First-principles data

When orthorhombic ordered Ba0.5Ca0.5Al2Se2Te2 (space group C222) (uniaxial strain ∥ [010]: +1.5%) is calculated with PET-OMAD-S (machine-learned potential), the E_strain is 0.758 meV per atom and the stress along the uniaxial loading direction (positive for tension) is 0.538 GPa.

When orthorhombic ordered Sn0.1Si0.4Ge0.5 (space group Imm2) (+2.25% [100]/[001] shear strain) is calculated with GGA-PBEsol, the E_strain is 2.190 meV per atom and the shearing stress is 1.374 GPa.

When tetragonal Co2Fe3Mn3Ni2 (space group P4mm) ((001) in-plane biaxial strain of -1.5%) is calculated with SevenNet-l3i5 (machine-learned potential), the E_strain is 3.019 meV per atom and the average in-plane stress (tensile positive) is -3.687 GPa.

We ran MACE-MPA-0 (machine-learned potential) on trigonal GaIn2La3 (space group P-3m1) ((11-20) in-plane biaxial strain of -0.8%) and found that its E_strain is 1.046 meV per atom and its average in-plane stress (tensile positive) is -0.720 GPa.

When D022 NbNi3 ((001) in-plane biaxial strain of +0.75%) is calculated with PET-MAD-S 1.6 (machine-learned potential), the E_strain is 1.378 meV per atom and the average in-plane stress (tensile positive) is 2.416 GPa.

We ran MACE-MPA-0 (machine-learned potential) on monoclinic BiLaO4 (space group C2/c) (under uniaxial strain of +1% in the [010] direction, other dimensions fixed) and found that its E_strain is 0.687 meV per atom and its stress along the uniaxial loading direction (positive for tension) is 1.427 GPa.

When tetragonal MoTa7 (space group I4/mmm) ((001) in-plane biaxial strain of +1%) is calculated with EAM (force field), the E_strain is 2.618 meV per atom and the average in-plane stress (tensile positive) is 2.378 GPa.

When InF3 (space group R-3c) (-3% biaxial strain in the (0001) plane, other dimensions held) is calculated with MACE-MPA-0+D3(BJ) (machine-learned potential), the E_strain is 3.491 meV per atom and the average in-plane stress (tensile positive) is -1.349 GPa.

When tetragonal PtZn8 (space group I4/mmm) ((001) in-plane biaxial strain of -1%) is calculated with r²SCAN (remark: doubtful), the E_strain is 1.330 meV per atom.

We ran SevenNet-0 (machine-learned potential) on monoclinic AgCu2Ni (space group P2/m) (biaxially strained by +2% in the (100) plane, cell otherwise fixed) and found that its E_strain is 9.233 meV per atom and its average in-plane stress (tensile positive) is 5.270 GPa.

When trigonal Al4Cu5Pt (space group P3m1) ((0001) in-plane biaxial strain of -3.6%) is calculated with EAM (force field), the E_strain is 20.32 meV per atom and the average in-plane stress (tensile positive) is -6.736 GPa.

We ran r²SCAN on rhombohedral F6HgPt (space group R-3) (uniaxial strain ∥ [0001]: -0.8%) and found that its E_strain is 0.084 meV per atom and its stress along the uniaxial loading direction (positive for tension) is -0.233 GPa.

We ran PET-OMAD-S (machine-learned potential) on monoclinic Hg2MgTe6Zn3 (space group C2) ((001) in-plane biaxial strain of +1.6%) and found that its E_strain is 2.162 meV per atom and its average in-plane stress (tensile positive) is 0.688 GPa.

We ran LAK on orthorhombic ordered In0.4Ga0.6As (space group Imm2) ((001) in-plane biaxial strain of +3%) and found that its E_strain is 13.90 meV per atom and its average in-plane stress (tensile positive) is 2.728 GPa.

We ran r²SCAN on rhombohedral S8Sn3Ti (space group R-3m) ((11-20) in-plane biaxial strain of -1%) and found that its E_strain is 1.604 meV per atom and its average in-plane stress (tensile positive) is -1.032 GPa.

When Ga6N2P3As (space group P3m1) (+4.5% shear strain between [1-100] and [0001]) is calculated with GGA-PBEsol, the E_strain is 4.957 meV per atom and the shearing stress is 1.991 GPa.

When trigonal GeS7Sb4 (space group P-3m1) ((0001) in-plane biaxial strain of +1.5%) is calculated with rev-vdW-DF2, the E_strain is 3.314 meV per atom and the average in-plane stress (tensile positive) is 1.540 GPa.

We ran PET-MAD-S 1.6 (machine-learned potential) on trigonal CdPb5Se3Te3 (space group P3m1) ((11-20) in-plane biaxial strain of -1.5%) and found that its E_strain is 2.605 meV per atom and its average in-plane stress (tensile positive) is -0.924 GPa.

We ran GGA-PBEsol on trigonal Pb6SSe4Te (space group P3m1) ((0001) in-plane biaxial strain of -2.4%) and found that its E_strain is 7.051 meV per atom and its average in-plane stress (tensile positive) is -1.592 GPa.

When Cd2Hg4Se3S3 (space group P1) (+1% biaxial strain in the (010) plane) is calculated with r²SCAN, the E_strain is 1.232 meV per atom and the average in-plane stress (tensile positive) is 0.763 GPa.

We ran PET-OMat-S (machine-learned potential) on triclinic Cu8PbPt6Sn (space group P-1) ((001) in-plane biaxial strain of -0.5%) and found that its E_strain is 0.474 meV per atom and its average in-plane stress (tensile positive) is -1.040 GPa.

When Ba3SrTa2O9 (space group P63/m) (+0.8% biaxial strain in the (0001) plane) is calculated with r²SCAN, the E_strain is 0.956 meV per atom and the average in-plane stress (tensile positive) is 1.281 GPa.

We ran MACE-MPA-0 (machine-learned potential) on Ta2MnPd9 (space group I4/mmm) (+1.2% uniaxial strain along [100]) (remark: not the ground state) and found that its E_strain is 1.665 meV per atom and its stress along the uniaxial loading direction (positive for tension) is 2.789 GPa.

We ran PET-OMat-S (machine-learned potential) on orthorhombic B4Cu2Mo (space group Immm) (uniaxial strain ∥ [010]: +2.25%) and found that its E_strain is 3.352 meV per atom and its stress along the uniaxial loading direction (positive for tension) is 5.353 GPa.

We ran PET-OMAD-S (machine-learned potential) on triclinic ordered Zn0.2Cd0.8S0.8Se0.2 (space group P1) (under uniaxial strain of -1.5% in the [010] direction, other dimensions fixed) and found that its E_strain is 1.592 meV per atom and its stress along the uniaxial loading direction (positive for tension) is -1.398 GPa.

When cubic H4Si (space group I-43m) ((111) in-plane biaxial strain of -2.4%) is calculated with r2SCAN+rVV10, the E_strain is 1.208 meV per atom and the average in-plane stress (tensile positive) is -0.404 GPa.

We ran PET-OMAD-S (machine-learned potential) on La2CuO4 (space group Cmce) (+1% biaxial strain in the (001) plane) (remark: doubtful: it relaxed to a cell whose proportions differ from the given one's by over 8%) and found that its E_strain is 2.394 meV per atom and its average in-plane stress (tensile positive) is 1.580 GPa.

When rhombohedral BaBi2HfO6 (space group R3) (+0.75% [0001]/[1-100] shear strain) is calculated with r²SCAN, the E_strain is 0.055 meV per atom and the shearing stress is 0.145 GPa.

When monoclinic ordered Al0.25In0.5Ga0.25P0.75Sb0.25 (space group Pm) ((001) in-plane biaxial strain of +0.8%) is calculated with GGA-PBEsol, the E_strain is 1.338 meV per atom and the average in-plane stress (tensile positive) is 1.110 GPa.

When CO2-III ((010) in-plane biaxial strain of +0.75%) is calculated with rVV10, the E_strain is 0.083 meV per atom and the average in-plane stress (tensile positive) is 0.117 GPa.

We ran GGA-PBEsol on monoclinic S2Se2Sn7Te3 (space group C2/m) (uniaxial strain ∥ [100]: +3%) and found that its E_strain is 6.075 meV per atom and its stress along the uniaxial loading direction (positive for tension) is 2.212 GPa.

When trigonal Co2Fe7 (space group P-3m1) ((0001) in-plane biaxial strain of +0.5%) is calculated with EAM (force field), the E_strain is 0.689 meV per atom and the average in-plane stress (tensile positive) is 1.890 GPa.